Calculated properties

crystal  symmetry  method  theoretical G₀W₀ quasiparticle band gap [eV]
AlAs2CsLi2  Ibam, no. 72  G0W0 from r2SCAN  2.56